| compound | symmetry | system | functional | calculated band gap [eV] |
|---|---|---|---|---|
| TaMoAsP | Imm2 | under uniaxial strain of +0.75% in the [100] direction | MS-B86bl | 0.0 |
| C₁₅H₂₆O₃S | P1 | under 1.5 GPa | MGGAC | 5.1 |
| C₅H₁₀CdN₄O₄S₂ | P2₁2₁2₁ | under 2 GPa | HSE06+D3(BJ) | 5.2 |
| TiZrVTe₆ | Cm | - | PBEsol+DMFT | 0.0 |
| HgCd7S6Se2 | P3m1 | - | r2SCAN | 0.9 |
| HfZrNi₄ | P-3m1 | - | PBEsol+DMFT | 0.0 |
| Ge₃Si₆C₅ | R3m | - | v2-sregTM | 0.0 |
| LaScSb | I4/mmm | - | HSE06 | 0.0 |
| Ga₃In₄As₄Sb₃ | R3m | under biaxial strain of -1% in the (0001) plane | PBEsol | 0.0 |
| Hf₆NO | P-3 | under biaxial strain of +2% in the (0001) plane | mBEEF | 0.0 |
| Mg4ZnSe5 | R3m | - | HSE06 | 3.1 |
| TiVB2 | P21/c | - | PBEsol | 0.0 |
| CdNiC₂O₆ | R-3 | - | HISS | 6.2 |
| URhP₂ | P4/nmm | - | HSE06 | 0.0 |
| VRu7 | Fm-3m | - | optB86b-vdW | 0.0 |
| ZrIr₂Co | P4/mmm | under biaxial strain of -3.6% in the (100) plane | PBEsol | 0.0 |